Computed values

In31TiO32 in I4mm
functional: r2SCAN
D_calc: 5.85 g cm⁻³
decomposition energy ΔE_d (compound minus competing phases): 32 meV atom⁻¹
atomisation energy per atom: 4.23 eV atom⁻¹
N(E_F): 0.05 per eV per atom

LaFe₂Al₂B in P4/mmm
functional: r2SCAN
D_calc: 5.49 g cm⁻³
decomposition energy ΔE_d (compound minus competing phases): 111 meV atom⁻¹
atomisation energy per atom: 4.73 eV atom⁻¹
N(E_F): 0.37 per eV per atom

Ca4Sb2Te in Fd-3m
functional: r2SCAN+rVV10
D_calc: 3.17 g cm⁻³
decomposition energy ΔE_d (compound minus competing phases): 181 meV atom⁻¹
atomisation energy per atom: 3.68 eV atom⁻¹

RbB₃O₅ (rubidium triborate) in P2₁2₁2₁
functional: r2SCAN
D_calc: 2.92 g cm⁻³
decomposition energy ΔE_d (compound minus competing phases): -2 meV atom⁻¹
atomisation energy per atom: 6.31 eV atom⁻¹

Cu₈Ir(BC₂N₂)(BC₄N₄)₇(CN)N in P1
functional: r2SCAN
D_calc: 2.11 g cm⁻³
decomposition energy ΔE_d (compound minus competing phases): 540 meV atom⁻¹
atomisation energy per atom: 5.70 eV atom⁻¹

SrZn₂O₃ in Immm
functional: r2SCAN
D_calc: 5.99 g cm⁻³
decomposition energy ΔE_d (compound minus competing phases): 33 meV atom⁻¹
atomisation energy per atom: 4.27 eV atom⁻¹

BiGaS₃ in P2₁/c
functional: r2SCAN+rVV10
D_calc: 4.96 g cm⁻³
decomposition energy ΔE_d (compound minus competing phases): 31 meV atom⁻¹
atomisation energy per atom: 3.57 eV atom⁻¹

PuNbO4 in C2/c
functional: r2SCAN
D_calc: 8.45 g cm⁻³
decomposition energy ΔE_d (compound minus competing phases): -81 meV atom⁻¹
atomisation energy per atom: 6.77 eV atom⁻¹
experiment: density = 8.29 g/cm³ (monoclinic)